First-principles data

ordered Sr0.5Ca0.5Te0.5Se0.5 (R3m, rhombohedral), p-type conduction; r2SCAN + SOC; highest power factor over relaxation time (300 K) 3.6 ×10¹⁰ W/(m K² s); highest power factor over relaxation time (600 K) 12 ×10¹⁰ W/(m K² s); highest power factor over relaxation time (900 K) 21 ×10¹⁰ W/(m K² s)